Computed values

crystal & space group & system & functional & remark & result \\
\hline
Mg2SrS3 & P-3m1, no. 164 & - & PBEsol+D3(BJ) & - & direction-averaged hole mass mh (harmonic mean) 0.460 m₀ \\
ordered CdS0.6Te0.4 & I-4m2, no. 119 & - & M11-L & doubtful & direction-averaged hole mass mh (harmonic mean) 0.426 m₀ \\
MoSnS4 & I-4 & - & B1WC & doubtful & computed band gap Eg 0.63 eV \\
Pb3CdS2Se2 & Pmm2, no. 25 & - & PBEsol & - & formation energy per atom -0.52 eV atom⁻¹ \\
ordered Mg0.5Cd0.25Zn0.25Se & Amm2, no. 38 & - & r2SCAN & - & formation energy per atom -1.12 eV atom⁻¹ \\
SnGaCo2Fe8 & I4/mmm, no. 139 & - & r2SCAN & - & net magnetization 2.06 μB per atom \\
CoC2N2S2 & C2/m, no. 12 & at 1.5 GPa & r²SCAN+rVV10 & without LO-TO splitting & highest Γ-point phonon frequency 2179 cm-1 \\
Sr2N2H & C2/c, no. 15 & - & r²SCAN+D4 & - & density of states within about 0.2 eV of the Fermi energy 0.349 states/eV per atom \\